Simulation summary

otherwise H-covered Si(110), band of the Si-Cl stretch of Cl bonded to Si (mixed with the motion of the slab's own bonds; 2 modes per cell) at the reacting site after the step SiH2Cl2(g) → SiH2Cl* + Cl* (at two bonded surface atoms (bare Si and bare Si)), 1.3 nm² cell; DFT (PBEsol) (remark: the product may have lower forms); mean length of the stretching bonds: 2.075 Å
a 6-atom Cu cluster on bare bixbyite In2O3(111), unreacted with the surface; r²SCAN+rVV10 (remark: this method missed its lab check); energy of the heaped or upright form less the flat-lying form: -0.12 eV
gas-phase reaction Zn(OiPr)2 + H2O → Zn(OH)(OiPr) + iPrOH; r²SCAN-D4//PBE0-D3(BJ) (remark: not checked against measurements); reaction enthalpy at 298 K: 2.6 kJ/mol
amorphous ternary oxide containing indium and zinc in a mole ratio of 5 to 1, O atom (bonded to 4 In at 2.13 to 2.33 Å), defect-free, quenched sample 1; r2SCAN meta-GGA (remark: such values missed their lab check; a learned potential made the glass); quadrupole coupling C_Q of ¹⁷O: 2.95 MHz; field-gradient asymmetry η: 0.56